DFT results

Within PBEsol, Gd<sub>3</sub>OZr (space group P-4m2) (-1.5% axial strain in the [001] direction) is found to have a density of states N(E) averaged over approximately E<sub>F</sub> ± 0.4 eV of 1.056 states/eV per atom, a Γ-point frequency of the computational cell's topmost phonon branch of 411.7 cm⁻¹, a largest on-site spin moment of 6.948 μ_B, an energy relative to the unstrained structure of 1.228 meV/atom and a uniaxial stress σ (positive in tension) of -1.266 GPa. As<sub>2</sub>BiCsZn<sub>4</sub> (space group P4/mmm) (+2% axial strain in the [001] direction) was studied in r2SCAN, where its mean lateral strain ε<sub>lat</sub> equals -0.382 %. tetragonal Cd4SSeTe2 (space group I-42m, #121) was studied in Stillinger-Weber (force field), where its second-order elastic constant C<sub>44</sub> equals 30.55 GPa, its Poisson's ratio from the Hill-averaged bulk and shear moduli equals 0.276, its polycrystalline longitudinal elastic wave velocity v<sub>l</sub> equals 3.812 km/s, its speed of sound (shear waves, polycrystal) equals 2.121 km/s and its Θ<sub>D</sub> (elastic) equals 226.5 K. Within PBEsol, AlSiO3 (space group P-31m) is found to have a K<sub>0</sub> of 157 GPa. Within HSE06, FeLu<sub>2</sub>Mn<sub>3</sub> (space group R-3m) is found to have a theoretical E<sub>gap</sub> of 0.00 eV. Within PET-MAD-S 1.6 (machine-learned potential), CaNPt (space group P4<sub>2</sub>/mmc) is found to have a K<sub>0</sub> of 110 GPa. AuKRbSb (space group P2<sub>1</sub>/m) was studied in LDA, where its theoretical E<sub>gap</sub> equals 0.89 eV. Br<sub>3</sub>ClCsCu<sub>2</sub>Tl (space group P1) was studied in PET-OMAD-S (machine-learned potential), where its ΔE<sub>f</sub> equals -0.86 eV per atom. Within HSE06, Au2ZnSiTe4 (space group I-4) is found to have a theoretical E<sub>gap</sub> of 0.63 eV. AlCo<sub>2</sub>Ga (space group P4/mmm) was studied in r2SCAN, where its ΔE<sub>f</sub> equals -0.39 eV per atom. Rh<sub>2</sub>TiZn (space group P4/mmm) was studied in r2SCAN, where its e-ph resistivity at 300 K (I ∥ ab) equals 13.18 micro-ohm cm, its phonon-limited resistivity along the c axis at 300 K equals 87.66 micro-ohm cm, its electron-phonon interaction constant lambda equals 0.096 and its electron MFP at 300 K equals 24.91 nm. Within HSE12s, Al<sub>3</sub>Co<sub>2</sub>Cu (space group Cmmm) (remark: without LO-TO splitting) is found to have a highest Γ-point phonon frequency of 370 cm⁻¹. Within PBEsol, La5TiIn2N2 (space group I4/mmm) is found to have a ΔE<sub>f</sub> of -0.86 eV per atom. Experiment gives AlAs (F-43m) a = 5.661 Å (zincblende, 298 K) and a density of 3.76 g/cm³ (cubic, 300 K). zinc-blende AlAs (space group F-43m) was studied in r2SCAN, where its a equals 5.678 Å, its density ρ equals 3.697 g cm⁻³, its mean nearest-neighbour distance equals 2.459 Å, its distance from arsenic to the closest atom in its first coordination shell equals 2.459 Å and its longest As bond length in the first coordination shell equals 2.459 Å. As<sub>3</sub>BiIn<sub>4</sub> (space group P-43m) was studied in r2SCAN (remark: without LO-TO splitting), where its highest Γ-point phonon frequency equals 198 cm⁻¹. HfMo2SiC4 (space group P3m1) was studied in PBEsol, where its ΔE<sub>f</sub> equals 0.20 eV per atom. AlAs<sub>3</sub>Ga<sub>2</sub> (space group P-3m1) was studied in GFN1-xTB (tight binding), where its second-order elastic constant C<sub>44</sub> equals 34.91 GPa, its Poisson's ratio from the Hill-averaged bulk and shear moduli equals 0.371, its polycrystalline longitudinal elastic wave velocity v<sub>l</sub> equals 4.153 km/s, its speed of sound (shear waves, polycrystal) equals 1.882 km/s and its Θ<sub>D</sub> (elastic) equals 238.6 K. BaCuGaZn (space group R3m) was studied in SevenNet-0 (machine-learned potential), where its ΔE<sub>f</sub> equals -0.27 eV per atom. Within SevenNet-0 (machine-learned potential), Hf<sub>2</sub>IrMn<sub>3</sub> (space group R-3m) (remark: not the ground state; doubtful: it relaxed to a cell whose proportions differ from the given one's by over 8%) is found to have an average volume per atom of 14.7 Å³/atom. Within r2SCAN+D3(BJ), PtAgC4N4 (space group Cmcm) (remark: doubtful: two programs disagree under rVV10) is found to have a b-axis length of 10.48 Å and a c of 6.493 Å. CaPdNiP2 (space group I-4m2, #119) (+3.6% uniaxial strain along [001], other dimensions held) was studied in HSE06, where its density of states N(E) averaged over approximately E<sub>F</sub> ± 0.2 eV equals 0.338 states/eV per atom, its energy relative to the unstrained structure equals 14.10 meV/atom and its uniaxial stress σ (positive in tension) equals 7.811 GPa. Within HSE06, As<sub>4</sub>BC<sub>4</sub>Li (space group P-43m) (remark: without LO-TO splitting) is found to have a highest Γ-point phonon frequency of 1380 cm⁻¹. HfS<sub>2</sub>Se<sub>2</sub>Ti (space group P-3m1) was studied in r2SCAN+D3(BJ), where its density of states N(E) averaged over approximately E<sub>F</sub> ± 0.4 eV equals 0.299 states/eV per atom. Within PBEsol, HgMgS<sub>4</sub>Zn<sub>2</sub> (space group R3m) (remark: without LO-TO splitting) is found to have a highest Γ-point phonon frequency of 376 cm⁻¹. Within PET-MAD-S 1.6 (machine-learned potential), N<sub>3</sub>YZr<sub>2</sub> (space group I4/mmm) is found to have a ΔE<sub>f</sub> of -1.97 eV per atom. Cu<sub>2</sub>GeHgSe<sub>2</sub>Te<sub>2</sub> (space group Fmm2) was studied in r2SCAN, where its density ρ equals 6.513 g cm⁻³, its mean nearest-neighbour distance equals 2.505 Å, its a equals 8.478 Å, its b-axis length equals 8.515 Å, its c equals 11.49 Å and its mean bond length between the Hg site and its 4 nearest neighbours equals 2.776 Å. Within WC, Al<sub>3</sub>Fe<sub>2</sub> (space group P-3m1) (remark: not the ground state) is found to have a theoretical E<sub>gap</sub> of 0.00 eV. AgSr (space group R-3m) was studied in r2SCAN+SOC, where its density of states N(E) averaged over approximately E<sub>F</sub> ± 0.2 eV equals 0.565 states/eV per atom and its ⟨v<sub>F</sub>⟩ equals 5.567 10⁵ m/s. B<sub>3</sub>CMo<sub>6</sub> (space group Amm2) was studied in HSE12, where its theoretical E<sub>gap</sub> equals 0.00 eV. Ba2N2Br (space group C2/c) was studied in N12, where its density of states N(E) averaged over approximately E<sub>F</sub> ± 0.2 eV equals 0.486 states/eV per atom. Within PBEsol, TiW<sub>2</sub> (space group Cmmm) is found to have an electrical resistivity at 300 K of 14.1 micro-ohm cm. 2H-WSe2 (space group P63/mmc) (+6.75% shear strain between [1-100] and [11-20]) was studied in LDA, where its energy relative to the unstrained structure equals 23.52 meV/atom and its shear stress τ equals 5.645 GPa.